{"formula": "MgSb2O6 (100)", "sg": "P4_2/mnm", "case": "film thickness 7.0 Å", "xc": "DFT-r2SCAN", "ionization energy [eV]": 8.54}